{"formula": "unsupported (110) nanosheet comprising 6 cationic layers of t-HfO2 (P42/nmc)", "case": "orientation referred to a 3.6 Å × 3.6 Å × 5.2 Å cell, in-plane strain εxx = εyy = +1.5%, uncovered faces, symmetry kept fixed", "xc": "one-shot HSE06 on r2SCAN+rVV10 orbitals and geometries", "remark": "this method missed its lab check; keeps its phase only while its symmetry is held; the k-mesh can miss a band edge", "ionization energy from the bulk VBM averaged over both surfaces [eV]": 8.85}
{"formula": "a free-standing (110) film of 8 cation layers cut from polar orthorhombic (Pca21) ZrO2", "case": "polar axis c, at -3% biaxial strain, bare", "xc": "one-shot HSE06 on r2SCAN+rVV10 orbitals and geometries", "remark": "not checked against measurements; it may have no barrier to the lower form; only metastable; the k-mesh can miss a band edge", "ionisation potential referenced to the higher of the two faces' vacuum levels [eV]": 6.65, "E_vac − E_VBM at the surface with the lower E_vac [eV]": 5.79, "electron affinity χ on the side with the higher vacuum level [eV]": 2.13, "electron affinity χ at the face with the lower vacuum level [eV]": 1.26, "theoretical energy gap (counting any surface states) [eV]": 4.53}